We ran r2SCAN meta-GGA on zirconium-site cadmium in rock-salt ZrC (Fm-3m, No. 225) (substituted fraction x = 1/16) and found that its substitution energy is 6.75 eV.